Computed values

Lu$_{2}$Cu$_{2}$In (space group No. 127) by r2SCAN -> quadrupole coupling size (Cu) 19.3 MHz, highest NQR line (Cu) 10.8 MHz, field gradient Vzz (In) 9.90 ×10²¹ V/m², field gradient's asymmetry (In) 0.00, quadrupole coupling size (In) 185 MHz, highest NQR line (In) 30.8 MHz